{"compound": "rhombohedral IrV₃Zr₂", "space_group": "R3̄m", "method": "MACE-MPA-0 (machine-learned potential)", "Voigt–Reuss–Hill shear modulus [GPa]": 54.22, "Hill Young's modulus EH [GPa]": 146.9, "c11 [GPa]": 228.3, "c12 [GPa]": 136.5, "c13 [GPa]": 129.0, "c33 [GPa]": 277.9}
{"compound": "ZrNiZnAl", "space_group": "P-6m2", "method": "SevenNet-0 (machine-learned potential)", "Voigt–Reuss–Hill shear modulus [GPa]": 33.38, "Hill Young's modulus EH [GPa]": 92.65, "c11 [GPa]": 180.0, "c12 [GPa]": 125.5, "c13 [GPa]": 110.8, "c33 [GPa]": 186.7}
{"compound": "Lu4Si3GeS4", "space_group": "I-42m", "method": "MACE-MPA-0 (machine-learned potential)", "Voigt–Reuss–Hill shear modulus [GPa]": 64.50, "Hill Young's modulus EH [GPa]": 161.5, "maximum zone-centre vibrational frequency of the computational cell [cm^-1]": 290.5, "ΔH_mix relative to LuGeS (P4/nmm) and LuSiS (P4/nmm) [meV atom⁻¹]": 0.101, "Poisson's ratio (Hill)": 0.252, "isotropic aggregate VP [km s⁻¹]": 5.176}
{"compound": "rhombohedral HgInSbSe", "space_group": "R3m", "method": "PBEsol", "Voigt–Reuss–Hill shear modulus [GPa]": 17.30, "Hill Young's modulus EH [GPa]": 45.92, "c11 [GPa]": 69.54, "c12 [GPa]": 31.04, "c13 [GPa]": 29.36, "c33 [GPa]": 80.19}
{"compound": "Al5P3AsSb", "space_group": "R3m", "method": "MACE-MPA-0 (machine-learned potential)", "Voigt–Reuss–Hill shear modulus [GPa]": 36.00, "Hill Young's modulus EH [GPa]": 94.25, "c11 [GPa]": 136.9, "c12 [GPa]": 57.09, "c13 [GPa]": 51.36, "c33 [GPa]": 147.0}
{"compound": "hexagonal PtRu₅", "space_group": "P6̄2m", "method": "PET-MAD-S 1.6 (machine-learned potential)", "Voigt–Reuss–Hill shear modulus [GPa]": 141.9, "Hill Young's modulus EH [GPa]": 362.8, "c11 [GPa]": 465.6, "c12 [GPa]": 172.4, "c13 [GPa]": 157.8, "c33 [GPa]": 548.6}
{"compound": "tetragonal CsKMg₄Rb₂Sb₄", "space_group": "I4mm", "method": "PET-OMAD-S (machine-learned potential)", "Voigt–Reuss–Hill shear modulus [GPa]": 13.02, "Hill Young's modulus EH [GPa]": 32.27, "maximum zone-centre vibrational frequency of the computational cell [cm^-1]": 257.8, "ΔH_mix relative to CsRbMg₂Sb₂ (P4mm) and KRbMg₂Sb₂ (P4mm) [meV atom⁻¹]": 1.312, "Poisson's ratio (Hill)": 0.239, "isotropic aggregate VP [km s⁻¹]": 3.136}
{"compound": "BaCdAl2Si", "space_group": "Imm2", "method": "PET-MAD-S 1.6 (machine-learned potential)", "Voigt–Reuss–Hill shear modulus [GPa]": 34.97, "Hill Young's modulus EH [GPa]": 86.66, "Poisson's ratio (Hill)": 0.239, "isotropic aggregate VP [km s⁻¹]": 4.658, "aggregate shear-wave velocity VS [km s⁻¹]": 2.727, "elastic Debye temperature θD [K]": 314.6}
{"compound": "CuSbTe", "space_group": "Pnma", "method": "PET-OMAD-S (machine-learned potential)", "Voigt–Reuss–Hill shear modulus [GPa]": 17.27, "Hill Young's modulus EH [GPa]": 46.50, "Poisson's ratio (Hill)": 0.346, "isotropic aggregate VP [km s⁻¹]": 3.436, "aggregate shear-wave velocity VS [km s⁻¹]": 1.667, "elastic Debye temperature θD [K]": 183.9}
{"compound": "cubic CoGaPdTi", "space_group": "F4̄3m", "method": "HSE06", "remark": "doubtful: the cell is unstable against strain in DFT", "Voigt–Reuss–Hill shear modulus [GPa]": 74.25, "Hill Young's modulus EH [GPa]": 193.3, "c11 [GPa]": 211.0, "c12 [GPa]": 138.3, "c44 [GPa]": 119.3, "Poisson's ratio (Hill)": 0.302}
{"compound": "tetragonal Mo₂NiRu", "space_group": "P4/mmm", "method": "PET-OMAD-S (machine-learned potential)", "Voigt–Reuss–Hill shear modulus [GPa]": 118.8, "Hill Young's modulus EH [GPa]": 308.3, "c11 [GPa]": 343.6, "c12 [GPa]": 233.1, "c13 [GPa]": 181.9, "c33 [GPa]": 403.1}
{"compound": "tetragonal CaMg₂NP", "space_group": "P4/mmm", "method": "PET-OMAD-S (machine-learned potential)", "Voigt–Reuss–Hill shear modulus [GPa]": 65.53, "Hill Young's modulus EH [GPa]": 155.2, "c11 [GPa]": 170.9, "c12 [GPa]": 62.00, "c13 [GPa]": 25.49, "c33 [GPa]": 171.6}
{"compound": "orthorhombic Ag₃Pt₂Y", "space_group": "Imm2", "method": "MACE-MPA-0 (machine-learned potential)", "Voigt–Reuss–Hill shear modulus [GPa]": 40.90, "Hill Young's modulus EH [GPa]": 109.9, "Poisson's ratio (Hill)": 0.343, "isotropic aggregate VP [km s⁻¹]": 3.822, "aggregate shear-wave velocity VS [km s⁻¹]": 1.867, "elastic Debye temperature θD [K]": 234.3}
{"compound": "rhombohedral Hg₇S₂Se₃Te₂", "space_group": "R3m", "method": "PET-MAD-S 1.6+D3(BJ) (machine-learned potential)", "Voigt–Reuss–Hill shear modulus [GPa]": 12.34, "Hill Young's modulus EH [GPa]": 34.08, "c11 [GPa]": 68.65, "c12 [GPa]": 37.66, "c13 [GPa]": 34.49, "c33 [GPa]": 77.06}
{"compound": "In3Al2As4Sb", "space_group": "R3m", "method": "PET-OMat-S (machine-learned potential)", "Voigt–Reuss–Hill shear modulus [GPa]": 26.20, "Hill Young's modulus EH [GPa]": 66.90, "c11 [GPa]": 86.10, "c12 [GPa]": 31.76, "c13 [GPa]": 28.59, "c33 [GPa]": 99.94}
{"compound": "cubic AlLiMoOs", "space_group": "F4̄3m", "method": "PET-OMat-S (machine-learned potential)", "Voigt–Reuss–Hill shear modulus [GPa]": 90.52, "Hill Young's modulus EH [GPa]": 232.9, "c11 [GPa]": 261.6, "c12 [GPa]": 142.0, "c44 [GPa]": 119.5, "Poisson's ratio (Hill)": 0.287}
{"compound": "SrLaCuGa", "space_group": "F-43m", "method": "PET-MAD-S 1.6 (machine-learned potential)", "Voigt–Reuss–Hill shear modulus [GPa]": 16.87, "Hill Young's modulus EH [GPa]": 44.79, "c11 [GPa]": 65.57, "c12 [GPa]": 32.19, "c44 [GPa]": 16.98, "Poisson's ratio (Hill)": 0.328}
{"compound": "pyrite-type MgSe₂", "method": "PBEsol", "Voigt–Reuss–Hill shear modulus [GPa]": 30.29, "Hill Young's modulus EH [GPa]": 76.76, "c11 [GPa]": 98.05, "c12 [GPa]": 33.37, "c44 [GPa]": 28.99, "maximum zone-centre vibrational frequency of the computational cell [cm^-1]": 266.4}
{"compound": "monoclinic Au₄CuIn", "space_group": "C2/m", "method": "PET-OMat-S (machine-learned potential)", "Voigt–Reuss–Hill shear modulus [GPa]": 15.10, "Hill Young's modulus EH [GPa]": 43.43, "Poisson's ratio (Hill)": 0.438, "isotropic aggregate VP [km s⁻¹]": 3.013, "aggregate shear-wave velocity VS [km s⁻¹]": 0.999, "elastic Debye temperature θD [K]": 129.9}
{"compound": "trigonal Al₃PtTi₂", "space_group": "P3m1", "method": "PET-OMat-S (machine-learned potential)", "Voigt–Reuss–Hill shear modulus [GPa]": 24.14, "Hill Young's modulus EH [GPa]": 67.53, "c11 [GPa]": 133.5, "c12 [GPa]": 100.3, "c13 [GPa]": 82.50, "c33 [GPa]": 213.4}
{"compound": "Sc3Hf2AlRh6", "space_group": "Immm", "method": "SevenNet-l3i5 (machine-learned potential)", "remark": "doubtful: it relaxed to a cell whose proportions differ from the given one's by over 8%", "Voigt–Reuss–Hill shear modulus [GPa]": 25.80, "Hill Young's modulus EH [GPa]": 73.49, "maximum zone-centre vibrational frequency of the computational cell [cm^-1]": 248.5, "ΔH_mix relative to ScHfRh₂ (Fm3̄m) and ScAlRh₂ (Fm3̄m) [meV atom⁻¹]": 18.93, "Poisson's ratio (Hill)": 0.424, "isotropic aggregate VP [km s⁻¹]": 4.546}
{"compound": "tetragonal Al₃FeMn₂", "space_group": "P4/mmm", "method": "SevenNet-0 (machine-learned potential)", "Voigt–Reuss–Hill shear modulus [GPa]": 63.61, "Hill Young's modulus EH [GPa]": 167.2, "c11 [GPa]": 185.8, "c12 [GPa]": 125.0, "c13 [GPa]": 132.0, "c33 [GPa]": 199.5}
{"compound": "Ba3SrCl4Br4", "space_group": "I4mm", "method": "PET-OMAD-S (machine-learned potential)", "Voigt–Reuss–Hill shear modulus [GPa]": 10.74, "Hill Young's modulus EH [GPa]": 28.84, "maximum zone-centre vibrational frequency of the computational cell [cm^-1]": 166.8, "ΔH_mix relative to SrClBr (P4/nmm) and BaClBr (P4/nmm) [meV atom⁻¹]": 3.685, "Poisson's ratio (Hill)": 0.343, "isotropic aggregate VP [km s⁻¹]": 3.344}
{"compound": "NbIr3Si4", "space_group": "R3", "method": "MACE-MPA-0 (machine-learned potential)", "Voigt–Reuss–Hill shear modulus [GPa]": 74.80, "Hill Young's modulus EH [GPa]": 200.8, "c11 [GPa]": 311.7, "c12 [GPa]": 159.3, "c13 [GPa]": 150.0, "c33 [GPa]": 367.7}
{"compound": "RbBa2SbO", "space_group": "P4/mmm", "method": "PBEsol", "Voigt–Reuss–Hill shear modulus [GPa]": 24.87, "Hill Young's modulus EH [GPa]": 61.56, "c11 [GPa]": 73.55, "c12 [GPa]": 31.42, "c13 [GPa]": 15.54, "c33 [GPa]": 80.54}
{"compound": "monoclinic AlCu₂Pt", "space_group": "P2/m", "method": "PET-OMAD-S (machine-learned potential)", "Voigt–Reuss–Hill shear modulus [GPa]": 61.61, "Hill Young's modulus EH [GPa]": 164.5, "Poisson's ratio (Hill)": 0.335, "isotropic aggregate VP [km s⁻¹]": 4.724, "aggregate shear-wave velocity VS [km s⁻¹]": 2.351, "elastic Debye temperature θD [K]": 334.0}
{"compound": "rhombohedral La₂O₆SrZr", "space_group": "R3", "method": "SevenNet-l3i5 (machine-learned potential)", "Voigt–Reuss–Hill shear modulus [GPa]": 43.66, "Hill Young's modulus EH [GPa]": 114.5, "c11 [GPa]": 198.0, "c12 [GPa]": 105.0, "c13 [GPa]": 61.78, "c33 [GPa]": 115.4}
{"compound": "tetragonal BaK₂O₄Pt", "space_group": "I4̄m2", "method": "MACE-MPA-0 (machine-learned potential)", "Voigt–Reuss–Hill shear modulus [GPa]": 19.24, "Hill Young's modulus EH [GPa]": 50.79, "c11 [GPa]": 102.1, "c12 [GPa]": 50.64, "c13 [GPa]": 18.62, "c33 [GPa]": 65.59}
{"compound": "SrGe2I6", "space_group": "C2/m", "method": "rVV10", "Voigt–Reuss–Hill shear modulus [GPa]": 7.48, "Hill Young's modulus EH [GPa]": 19.58, "Poisson's ratio (Hill)": 0.309}
{"compound": "Zr3Pt2PdZn3", "space_group": "P-62m", "method": "PET-OMAD-S (machine-learned potential)", "Voigt–Reuss–Hill shear modulus [GPa]": 55.77, "Hill Young's modulus EH [GPa]": 148.2, "c11 [GPa]": 223.5, "c12 [GPa]": 116.6, "c13 [GPa]": 116.1, "c33 [GPa]": 166.5}
{"compound": "orthorhombic CaCuLaPd", "space_group": "Amm2", "method": "SevenNet-0 (machine-learned potential)", "Voigt–Reuss–Hill shear modulus [GPa]": 11.81, "Hill Young's modulus EH [GPa]": 32.82, "Poisson's ratio (Hill)": 0.390, "isotropic aggregate VP [km s⁻¹]": 3.329, "aggregate shear-wave velocity VS [km s⁻¹]": 1.415, "elastic Debye temperature θD [K]": 163.8}
{"compound": "tetragonal AgCuPt₂", "space_group": "P4mm", "method": "EAM (force field)", "Voigt–Reuss–Hill shear modulus [GPa]": 56.75, "Hill Young's modulus EH [GPa]": 153.3, "c11 [GPa]": 280.2, "c12 [GPa]": 120.3, "c13 [GPa]": 144.7, "c33 [GPa]": 187.0}